{"formula": "wurtzite-derived Mg2SbN3", "sg": "Cmc21", "case": "(100) surface, 5.1 Å film", "xc": "HSE06", "conduction band minimum below the vacuum level [eV]": 2.89}
{"formula": "CdAg2GeSe2Te2(110) surface", "sg": "Fmm2", "case": "slab thickness = 9.2 Å", "xc": "r²SCAN", "conduction band minimum below the vacuum level [eV]": 4.11}
{"formula": "Rb2PoCl6(101) surface", "sg": "I4/m", "case": "slab thickness = 17.9 Å", "xc": "HSE06", "conduction band minimum below the vacuum level [eV]": 3.02}
{"formula": "PbO", "sg": "P63mc", "case": "sheet, 4 layers", "xc": "rVV10", "remark": "doubtful", "conduction band minimum below the vacuum level [eV]": 2.69}
{"formula": "CuLuO2(11-20) surface", "sg": "R-3m", "case": "slab thickness = 5.1 Å", "xc": "AM05", "conduction band minimum below the vacuum level [eV]": 1.96}
{"formula": "UNa4O5(001) surface", "sg": "I4/m", "case": "slab thickness = 9.2 Å", "xc": "TASK", "conduction band minimum below the vacuum level [eV]": 1.38}
{"formula": "Bi3SbS6", "case": "film, in (110) orientation,, about 8 Å thick, orientation given in the ordered crystal's axes, with tellurium in place of the outermost sulfur", "xc": "HSE06", "conduction band minimum below the vacuum level [eV]": 4.38}
{"formula": "InLuI6", "sg": "C2", "case": "two-dimensional structure, layer number N = 1", "xc": "mBEEF", "conduction band minimum below the vacuum level [eV]": 4.70}
{"formula": "discandium trisulfide", "sg": "P-3m1", "case": "two-dimensional structure, 3-layer-thick film", "xc": "rMS-RPBEl", "conduction band minimum below the vacuum level [eV]": 4.83}
{"formula": "AlBNP(11-20) surface", "sg": "P3m1", "case": "slab thickness = 4.7 Å", "xc": "BEEF-vdW", "conduction band minimum below the vacuum level [eV]": 4.11}
{"formula": "ZrHfS3Se", "sg": "C2/m", "case": "two-dimensional structure, 5-layer-thick film", "xc": "WC", "conduction band minimum below the vacuum level [eV]": 5.36}
{"formula": "iron tetraphosphide(110) surface", "sg": "C2221", "case": "slab thickness = 8.9 Å", "xc": "PBEsol", "conduction band minimum below the vacuum level [eV]": 4.79}
{"formula": "WCs2O2F4(010) surface", "sg": "C2/m", "case": "slab thickness = 6.1 Å", "xc": "PBEsol", "conduction band minimum below the vacuum level [eV]": 2.71}
{"formula": "LuInO3", "sg": "Pnma", "case": "(001) surface, 10.8 Å film", "xc": "r²SCAN", "conduction band minimum below the vacuum level [eV]": 3.87}
{"formula": "vanadium(III) oxyfluoride(100) surface", "sg": "P41212", "case": "slab thickness = 9.2 Å", "xc": "r2SCAN+D3(BJ)", "conduction band minimum below the vacuum level [eV]": 5.07}
{"formula": "MgHg2Te3", "sg": "Imm2", "case": "(100) surface, 9.2 Å film", "xc": "HSEsol", "conduction band minimum below the vacuum level [eV]": 3.94}